r²SCAN+U predicts that Ni2ScSbO6 in R3 has a highest phonon frequency of 714 cm-1, a highest longitudinal phonon frequency at gamma of 711 cm-1, a mean phonon frequency of 372 cm-1, a Debye temperature of the mean phonon frequency of 714 K, a widest phonon gap of 36 cm-1 and a zero point energy of 69.3 meV/atom.
HSE06 + SOC gives BiInSe3 in Cmc21 a undoped Seebeck coefficient with scattering by density of states (600 K) of -858 μV/K and a undoped Seebeck coefficient with scattering by density of states (900 K) of -580 μV/K.